DFT results

Task: estimate the PBEsol on HSE06 geometries result for a Ni substitutional (NiSi) in Si-I (charge +1, spin 1/2, about C3v symmetry, nucleus: Ni with 4 Si at 2.28 to 2.29 Å, part of the defect and with the most spin) (remark: sensitive to the k-mesh).
Answer: net unpaired spin inside the atomic Voronoi polyhedron 0.232 electrons